Relaxed structures from a DFT study of Si on Ge's site next to interstitial H in GeO2 (P42/mnm)

They can include metastable forms, forms that only their symmetry keeps from distorting, and reference structures, such as a clean host or a free molecule. Many lattices were held, and may come from another functional. Learned potentials proposed many of the starting structures, and made any amorphous part.

A supercell with the defect (27 Ge, 1 H, 56 O and 1 Si atoms, charge +1), relaxed in r2SCAN:
85
Lattice="-4.4116 0 8.6103 -8.8233 -4.4116 0 4.4116 -8.8233 -2.8701" pbc="T T T"
O -0.859 -7.943 -1.466
O -5.274 -12.395 -1.416
Ge -2.2 -11.03 -1.432
O -3.558 -9.687 -1.427
O 0.84 -9.69 -1.417
Ge 2.21 -6.622 -1.436
O 0.858 -5.269 -1.441
O -5.774 -10.169 -0.006
O -1.366 -10.148 0.013
Ge -4.42 -8.809 -0.005
Ge -0.044 -8.768 -0.048
O -7.46 -7.474 -0.021
O -3.045 -7.477 0
O 1.357 -7.511 0.015
O -5.776 -5.742 -0.017
O -1.354 -5.748 -0.008
Ge -8.82 -4.424 0.023
Ge -4.415 -4.405 -0.001
Ge 0.006 -4.401 -0.008
O -3.05 -3.07 0.015
O -1.362 -1.343 0.024
O -5.253 -12.359 1.438
Ge -6.612 -11.023 1.433
Ge -2.275 -11.023 1.441
O -3.585 -9.681 1.434
O -5.263 -7.953 1.43
O -0.828 -7.965 1.435
Ge -6.615 -6.613 1.424
Ge -2.213 -6.598 1.433
O -3.556 -5.258 1.439
O 0.853 -5.28 1.424
O -5.234 -3.526 1.449
O -0.841 -3.545 1.442
O -7.988 -5.289 1.451
Ge -2.206 -2.209 1.473
O -7.467 -11.925 2.855
O -5.78 -10.17 2.873
O -1.368 -10.148 2.867
Ge -8.8 -8.834 2.858
Ge -4.419 -8.814 2.869
Ge -0.045 -8.772 2.92
O -7.458 -7.482 2.866
O -3.042 -7.483 2.865
O -1.349 -5.756 2.872
O -5.767 -5.738 2.865
Ge -8.831 -4.423 2.886
Ge -4.4 -4.407 2.875
O -7.466 -3.073 2.869
O -2.988 -3.066 2.966
O -1.375 -1.381 2.972
Ge -6.616 -11.04 4.307
O -7.975 -9.696 4.302
O -3.561 -9.688 4.301
O -9.656 -7.957 4.304
O -5.255 -7.957 4.301
O -0.857 -7.949 4.339
Ge -6.607 -6.613 4.298
Ge -2.215 -6.609 4.309
O -7.961 -5.265 4.306
O -3.576 -5.286 4.304
O -5.219 -3.475 4.307
Si -2.04 -2.327 4.306
H -4.233 -1.8 4.305
O -3.624 -1.023 4.306
O -10.198 -5.79 5.641
O -2.987 -3.065 5.645
O -7.464 -11.903 5.748
O -5.766 -10.172 5.739
Ge -8.801 -8.838 5.748
Ge -4.405 -8.832 5.727
O -7.464 -7.477 5.731
O -3.055 -7.482 5.745
O -1.354 -5.752 5.74
O -5.772 -5.732 5.732
Ge -8.832 -4.421 5.731
Ge -4.396 -4.409 5.736
O -7.468 -3.071 5.752
Ge -11.029 -6.613 7.139
O -9.665 -7.951 7.162
Ge -6.63 -6.596 7.164
O -7.993 -5.278 7.168
O -9.686 -3.567 7.164
O -5.233 -3.525 7.161
Ge -6.615 -2.205 7.19
O -3.574 -0.866 7.162

A supercell with the defect (27 Ge, 1 H, 56 O and 1 Si atoms, charge +1), relaxed in HSE06:
85
Lattice="-4.4116 0 8.6103 -8.8233 -4.4116 0 4.4116 -8.8233 -2.8701" pbc="T T T"
O -0.857 -7.946 -1.466
O -5.27 -12.397 -1.415
Ge -2.2 -11.029 -1.431
O -3.561 -9.683 -1.427
O 0.838 -9.686 -1.417
Ge 2.21 -6.622 -1.437
O 0.854 -5.266 -1.441
Ge -0.044 -8.765 -0.05
O -5.778 -10.172 -0.006
O -1.366 -10.151 0.013
Ge -4.42 -8.808 -0.006
O -7.459 -7.471 -0.022
O -3.044 -7.473 0
O 1.358 -7.507 0.014
O -1.356 -5.752 -0.007
O -5.778 -5.746 -0.018
Ge -8.821 -4.424 0.023
Ge -4.416 -4.404 -0.001
Ge 0.006 -4.4 -0.008
O -3.048 -3.066 0.015
O -1.363 -1.347 0.024
O -5.252 -12.363 1.437
Ge -6.612 -11.024 1.433
Ge -2.274 -11.019 1.441
O -3.587 -9.678 1.434
O -5.261 -7.956 1.43
O -0.824 -7.97 1.435
Ge -6.615 -6.613 1.423
Ge -2.215 -6.596 1.432
O -3.56 -5.256 1.439
O 0.85 -5.277 1.423
O -5.233 -3.53 1.449
O -0.838 -3.549 1.441
O -7.988 -5.284 1.45
Ge -2.206 -2.209 1.474
O -7.467 -11.92 2.856
O -5.783 -10.173 2.873
O -1.367 -10.151 2.868
Ge -8.8 -8.834 2.856
Ge -4.42 -8.814 2.87
Ge -0.045 -8.769 2.922
O -7.456 -7.479 2.865
O -3.041 -7.479 2.865
O -1.351 -5.76 2.871
O -5.769 -5.744 2.865
Ge -8.83 -4.423 2.886
Ge -4.403 -4.409 2.876
O -7.463 -3.067 2.87
O -2.987 -3.064 2.963
O -1.374 -1.385 2.969
Ge -6.616 -11.04 4.308
O -7.978 -9.692 4.302
O -3.563 -9.685 4.301
O -9.654 -7.96 4.303
O -5.253 -7.96 4.301
O -0.856 -7.951 4.339
Ge -6.609 -6.614 4.298
Ge -2.216 -6.608 4.309
O -7.963 -5.261 4.306
O -3.578 -5.283 4.304
O -5.217 -3.482 4.307
Si -2.039 -2.329 4.306
H -4.228 -1.795 4.305
O -3.625 -1.019 4.307
O -10.197 -5.793 5.643
O -2.985 -3.063 5.647
O -7.462 -11.898 5.748
O -5.769 -10.174 5.739
Ge -8.802 -8.838 5.748
Ge -4.405 -8.832 5.726
O -7.463 -7.473 5.731
O -3.053 -7.479 5.745
O -1.357 -5.754 5.74
O -5.775 -5.737 5.731
Ge -8.831 -4.419 5.731
Ge -4.399 -4.411 5.735
O -7.465 -3.065 5.752
Ge -11.029 -6.613 7.138
O -9.663 -7.954 7.162
Ge -6.632 -6.596 7.164
O -7.994 -5.274 7.168
O -9.683 -3.568 7.164
O -5.233 -3.53 7.161
Ge -6.614 -2.205 7.191
O -3.576 -0.862 7.162

A supercell with the defect (27 Ge, 1 H, 56 O and 1 Si atoms, charge +1), relaxed in PBEsol:
85
Lattice="-4.4116 0 8.6103 -8.8233 -4.4116 0 4.4116 -8.8233 -2.8701" pbc="T T T"
O -0.85 -7.936 -1.465
O -5.267 -12.388 -1.417
Ge -2.2 -11.028 -1.432
O -3.566 -9.691 -1.428
O 0.834 -9.697 -1.418
Ge 2.21 -6.622 -1.436
O 0.853 -5.274 -1.439
O -5.781 -10.162 -0.006
O -1.376 -10.14 0.013
Ge -4.421 -8.806 -0.007
Ge -0.042 -8.773 -0.047
O -7.453 -7.477 -0.02
O -3.036 -7.483 0
O 1.367 -7.519 0.016
O -5.782 -5.734 -0.016
O -1.357 -5.743 -0.007
Ge -8.821 -4.423 0.022
Ge -4.415 -4.403 -0.001
Ge 0.008 -4.398 -0.006
O -3.042 -3.075 0.014
O -1.368 -1.336 0.023
O -5.243 -12.349 1.438
Ge -6.612 -11.022 1.433
Ge -2.281 -11.019 1.441
O -3.595 -9.685 1.434
O -0.816 -7.964 1.435
O -5.256 -7.944 1.431
Ge -6.615 -6.61 1.424
Ge -2.211 -6.598 1.432
O -3.561 -5.264 1.437
O 0.846 -5.284 1.425
O -5.226 -3.518 1.449
O -0.833 -3.537 1.441
O -7.995 -5.294 1.45
Ge -2.205 -2.208 1.472
O -7.459 -11.932 2.853
O -5.787 -10.162 2.874
O -1.376 -10.142 2.867
Ge -8.801 -8.83 2.859
Ge -4.421 -8.812 2.871
Ge -0.041 -8.777 2.918
O -7.45 -7.484 2.866
O -3.034 -7.489 2.865
O -1.353 -5.751 2.871
O -5.774 -5.726 2.867
Ge -8.833 -4.423 2.885
Ge -4.397 -4.405 2.873
O -7.458 -3.079 2.868
O -2.979 -3.075 2.961
O -1.384 -1.37 2.97
Ge -6.618 -11.04 4.307
O -7.982 -9.7 4.301
O -3.568 -9.693 4.3
O -9.65 -7.946 4.303
O -5.248 -7.948 4.302
O -0.849 -7.943 4.338
Ge -6.607 -6.61 4.298
Ge -2.213 -6.609 4.309
O -7.967 -5.269 4.306
O -3.585 -5.291 4.303
O -5.193 -3.443 4.307
Si -2.053 -2.315 4.306
H -4.259 -1.851 4.305
O -3.632 -1.055 4.306
O -10.207 -5.779 5.642
O -7.458 -11.907 5.748
O -5.773 -10.165 5.738
Ge -8.803 -8.835 5.745
Ge -4.405 -8.831 5.727
O -7.457 -7.48 5.731
O -3.049 -7.487 5.744
O -5.779 -5.72 5.731
O -1.361 -5.744 5.74
Ge -8.833 -4.421 5.732
Ge -4.392 -4.408 5.738
O -2.978 -3.074 5.65
O -7.459 -3.079 5.752
Ge -11.027 -6.611 7.14
O -9.658 -7.941 7.162
Ge -6.628 -6.596 7.164
O -7.999 -5.284 7.169
O -9.68 -3.559 7.165
O -5.224 -3.518 7.162
Ge -6.614 -2.204 7.19
O -3.58 -0.873 7.163

A supercell with the defect (27 Ge, 1 H, 56 O and 1 Si atoms, charge +1), relaxed in RPBE:
85
Lattice="-4.4116 0 8.6103 -8.8233 -4.4116 0 4.4116 -8.8233 -2.8701" pbc="T T T"
O -0.848 -7.929 -1.467
O -5.266 -12.382 -1.416
Ge -2.2 -11.027 -1.431
O -3.568 -9.698 -1.428
O 0.832 -9.704 -1.417
Ge 2.21 -6.622 -1.436
O 0.851 -5.281 -1.439
O -5.782 -10.155 -0.006
O -1.376 -10.133 0.014
Ge -4.42 -8.807 -0.007
Ge -0.042 -8.77 -0.048
O -7.449 -7.485 -0.021
O -3.033 -7.491 0
O 1.371 -7.527 0.017
O -5.786 -5.727 -0.016
O -1.359 -5.736 -0.007
Ge -8.82 -4.424 0.023
Ge -4.415 -4.403 0
Ge 0.008 -4.398 -0.006
O -3.039 -3.082 0.015
O -1.371 -1.329 0.024
O -5.24 -12.341 1.438
Ge -6.611 -11.021 1.434
Ge -2.279 -11.023 1.441
O -3.596 -9.693 1.434
O -0.814 -7.957 1.435
O -5.252 -7.937 1.43
Ge -6.614 -6.61 1.424
Ge -2.211 -6.598 1.432
O -3.563 -5.27 1.438
O 0.844 -5.291 1.425
O -5.222 -3.509 1.449
O -0.832 -3.53 1.441
O -7.999 -5.303 1.451
Ge -2.205 -2.208 1.474
O -7.455 -11.94 2.853
O -5.789 -10.154 2.875
O -1.376 -10.135 2.867
Ge -8.802 -8.829 2.859
Ge -4.42 -8.812 2.87
Ge -0.042 -8.774 2.919
O -7.448 -7.492 2.866
O -3.03 -7.497 2.864
O -5.776 -5.72 2.865
O -1.354 -5.745 2.871
Ge -8.835 -4.424 2.886
Ge -4.397 -4.404 2.874
O -7.455 -3.087 2.867
O -2.977 -3.081 2.965
O -1.389 -1.364 2.975
Ge -6.618 -11.04 4.307
O -7.985 -9.707 4.301
O -3.569 -9.701 4.3
O -9.65 -7.936 4.303
O -5.245 -7.941 4.302
O -0.846 -7.935 4.339
Ge -6.606 -6.61 4.298
Ge -2.214 -6.608 4.309
O -7.968 -5.276 4.306
O -3.588 -5.3 4.303
O -5.2 -3.448 4.306
Si -2.054 -2.314 4.306
H -4.251 -1.833 4.306
O -3.623 -1.057 4.306
O -10.212 -5.773 5.638
O -2.976 -3.079 5.646
O -7.455 -11.914 5.749
O -5.775 -10.157 5.738
Ge -8.804 -8.834 5.745
Ge -4.404 -8.832 5.726
O -7.454 -7.487 5.73
O -3.046 -7.494 5.744
O -5.781 -5.713 5.732
O -1.363 -5.737 5.74
Ge -8.834 -4.422 5.732
Ge -4.392 -4.407 5.737
O -7.456 -3.087 5.754
Ge -11.028 -6.611 7.138
O -9.655 -7.933 7.162
Ge -6.629 -6.595 7.164
O -8.004 -5.292 7.169
O -9.678 -3.553 7.164
O -5.22 -3.509 7.162
Ge -6.612 -2.205 7.19
O -3.582 -0.88 7.162
